Formula	Symmetry	Case	Theory	Remark	Result
Ir₄Ni	I4/m	-	HSE06	doubtful: it includes the strain energy of another functional's geometry	energy of formation 0.1 eV per atom
MgHfZrPd	P4mm	point defect Ta_Hf, 1-in-8 replacement	PBEsol	-	density of states within about 0.4 eV of the Fermi level 0.607 states/eV per atom
Hf₃Pt₂PdZnIn₂	Amm2	(010) surface plane, thickness t = 6.4 Å	r2SCAN	-	mean distance to the nearest neighbour 2.676 Å; distance between the film's outermost nuclei 4.482 Å; shortest distance between two atoms 2.586 Å
TaAlB	Cmcm	(100) surface plane, thickness t = 8.2 Å	PET-OMat-S (machine-learned potential)	-	surface energy 2.7 J/m²
InSnBi	I4mm	(100) surface, 3.6 Å film	HSE06	-	density of states within about 0.2 eV of the Fermi level 0.464 states/eV per atom
Ag₃ZnAl₆	P-3m1	-	r2SCAN+rVV10	-	density of states within about 0.4 eV of the Fermi level 0.301 states/eV per atom
Cs5F4Cl	C2/m	-	EV93	doubtful	hole mass (harmonic mean over directions) 2.520 m_e
BaAg₂Zn₂	I4/mmm	(100) surface plane, thickness t = 4.7 Å	PBEsol	-	surface energy 0.7 J/m²
alpha-Sn	Fd-3m	Cu substituting for Sn, 1 in 32	BEEF-vdW	doubtful	substitution energy 1.1 eV
Ca2Au3InGa4	P-4m2	Cd substituting for Ga (site 1 of 3), 25% Cd	HISS	-	density of states within about 0.4 eV of the Fermi level 0.347 states/eV per atom
Ni5Cu3In4	P2/m	neutral Cu vacancy (next to 4 In and 8 Ni), 24-atom cell, from the pure elements	r2SCAN+SOC	-	defect formation energy 1.1 eV
ZrNi₂Si₂	I4/mmm	point defect Ga_Ni, 1-in-10 replacement	r2SCAN	-	density of states within about 0.4 eV of the Fermi level 0.452 states/eV per atom